Calculated properties

According to PET-OMat-S (machine-learned potential), nickel bismuth selenide (NiBiSe) (space group P2_13, #198) has a formation energy of -0.22 eV/atom.
At the HSE06 level, As2In2ORb2 (010) (space group C2/m, #12) (4.3 Å film) shows a computed smallest direct gap of 1.308 eV.